Calculated properties

gas-phase dissociative electron attachment e⁻ + HfH(iPr)3 → HfH(iPr)2⁻ + iPr by r2SCAN-D4//ωB97X-D3(BJ) (remark: not checked against measurements) => thermochemical threshold energy at 0 K 2.61 eV
gas-phase negative ion formation via e⁻ + IrF2Cl → IrF2 + Cl⁻ by PBE0-D3(BJ)//ωB97X-D3(BJ) (remark: not checked against measurements) => thermochemical threshold energy at 0 K -0.91 eV
gas-phase dissociative electron attachment e⁻ + Fe(C4H6) → Fe⁻ + 1,3-C4H6, ligand: butadiene by B2GP-PLYP-D3(BJ)//ωB97X-D3(BJ) (remark: not checked against measurements) => thermochemical threshold energy at 0 K 0.57 eV
the gas-phase dissociative ionization e⁻ + InHBr → InBr + H⁺ + 2 e⁻ by B2GP-PLYP-D3(BJ)//ωB97X-D3(BJ) (remark: not checked against measurements) => thermochemical threshold energy at 0 K 14.23 eV